First-principles data

| formula | case | functional | remark | result |
|---|---|---|---|---|
| N2O* → NO* + N* on Ir(111) precovered with 7.8 CO/nm² | surface cell area 1.03 nm² | r2SCAN+rVV10//rev-vdW-DF2 | the same calculation in rev-vdW-DF2 missed its lab check on clean surfaces' barriers; the layer rearranges into a higher form than its reference, and a lower one may exist; the barrier may be too high, as the path starts above the reactants' lowest state | activation energy (Ea) relative to the adsorbed reactant state 0.68 eV |
| reaction Al(N(CH3)2)3Cl* → Al(N(CH3)2)3* + Cl* on Al/Cu-terminated θ-CuAl2(101) | - | r2SCAN+rVV10//rev-vdW-DF2 | the same calculation in rev-vdW-DF2 missed its lab check; the surface itself rearranges | activation energy (Ea) relative to the adsorbed reactant state 0.82 eV |
| reaction dmap* → CH3N(CH3)CH2C(CH3)O* + H* on Ni/Si-terminated NiSi(111) precovered with 10.4 O per nm² | 1.16 nm² cell, dmap: 1-dimethylamino-2-propoxide | optB88-vdW//rev-vdW-DF2 | the same calculation in rev-vdW-DF2 missed its lab check on clean surfaces' barriers; the surface itself rearranges; the layer rearranges into a lower form than its reference; the layer has a lower arrangement that the search missed; counts from the reactant's rearranged layer; the search may have missed a lower arrangement of the layer; may include a further rebuilding of the surface | activation energy (Ea) relative to the adsorbed reactant state 1.89 eV |
| reaction Rh(hfac)(CO)2* → Rh(hfac)(CO)* + CO* on Rh(111) precovered with 2.5 CH3 per nm² | 1.57 nm² cell, hfac: hexafluoroacetylacetonate | r2SCAN+rVV10//rev-vdW-DF2 | the same calculation in rev-vdW-DF2 missed its lab check on clean surfaces' barriers; the search may have missed a lower arrangement of the layer; the slab's lower magnetic state isn't used | activation energy (Ea) relative to the adsorbed reactant state 0.65 eV; transition-state energy referenced to the vapor-phase reactant -3.61 eV; transition-state destabilization relative to the clean surface, both energies referenced to the gas (positive = less stable) 0.21 eV |
| reaction MoHCp(CO)3* → MoHCp(CO)2* + CO* on Mo(110) precovered with 11.4 H per nm² | surface cell area 1.75 nm² | optB88-vdW//rev-vdW-DF2 | the same calculation in rev-vdW-DF2 missed its lab check on clean surfaces' barriers; it may split as it lands; the saddle has no imaginary mode on a rigid slab; DFT didn't follow the whole path; the saddle is mainly another motion than the bond's breaking | activation energy (Ea) relative to the adsorbed reactant state 0.06 eV |
| reaction Ru(acac)2(CO)2* → Ru(acac)(CO)2* + acac* on Ru(10-15) | acac: acetylacetonate | rev-vdW-DF2 | this method missed its lab check; the barrier may be far too high, as the path may not begin at the reactant's lowest pose; DFT didn't follow the whole path | activation energy (Ea) relative to the adsorbed reactant state 0.28 eV |
| reaction TiCp2* → Ti(cyclo[CCHCHCHCH])(Cp)* + H* on Si-terminated C49-TiSi2(021) (axes a < c < b) | - | rev-vdW-DF2 | this method missed its lab check; the surface itself rearranges | activation energy (Ea) relative to the adsorbed reactant state 0.25 eV |
| bond-breaking step that turns adsorbed CH3CHCH into adsorbed CH3CCH plus hydrogen adatom on Al/Ru-terminated RuAl(110) | - | optB88-vdW//rev-vdW-DF2 | the same calculation in rev-vdW-DF2 missed its lab check; the saddle is mainly another motion than the bond's breaking | activation energy (Ea) relative to the adsorbed reactant state 0.47 eV |
| Al(C2H5)F2* dissociation to AlF2* + C2H5* on NiAl(100)-Al | - | optB88-vdW//rev-vdW-DF2 | the same calculation in rev-vdW-DF2 missed its lab check | activation energy (Ea) relative to the adsorbed reactant state 0.56 eV; transition-state energy referenced to the vapor-phase reactant -2.09 eV |
| surface reaction cyclo[CH(SiI3)CHCHCHCH]* -> cyclo[CH(SiI2)CHCHCHCH]* + I* on the (110) face of tetragonal MoSi2, Mo/Si-terminated | - | r2SCAN+rVV10//rev-vdW-DF2 | the same calculation in rev-vdW-DF2 missed its lab check; an earlier saddle may be higher | activation energy (Ea) relative to the adsorbed reactant state 0.23 eV; transition-state energy referenced to the vapor-phase reactant -2.66 eV |